DFT results

When Fe1 Li1 O4 Si1 (Pc) (element: Li) is calculated with r2SCAN+U, the mean binding energy of the Li is 5.23 eV per atom, the mean voltage for removing all the Li is 5.23 V, the swelling with the Li, against the emptied crystal is -12.9 %, the energy above rivals with all the Li removed is 326 meV per atom and the mean voltage of taking out all its Li is 5.23 V.

When Mo1 Ru1 Tc1 Zn1 (P4/nmm) is calculated with r²SCAN, the volume is 14 Å³ per atom.

We ran r²SCAN on Li3BeF5 (P21) and found that its volume is 10 Å³ per atom.

When BiMnO3 (R3c) is calculated with r²SCAN, the largest atomic moment is 3.42 μB, the magnetisation is 0.76 T and the size of the spin polarisation at Fermi level is 100 %. Experiment gives BiMnO3 (monoclinic perovskite, C2) an ordered moment of 3.2 μB (for Mn, 20 K, neutron powder diffraction). Experiment gives BiMnO3 (phase not stated) a saturation moment per atom of 0.72 μB (bulk, low temperature, per perovskite unit cell).

We ran DD-r2SCANH on SiPN3 (Cc) and found that its calculated band gap is 7.0 eV.

We ran r2SCAN+rVV10 on Ag1 Hg1 Sb1 Se3 (Cmc2<sub>1</sub>) and found that its net moment is 0.0 μB per atom.

When HoAu3 (Pmmn) is calculated with r²SCAN (remark: 4f moments left out), the net moment is 0.0 μB per atom.

When Mn6Cr2O9 (R-3) is calculated with r2SCAN+U, the calculated least direct gap is 2.24 eV.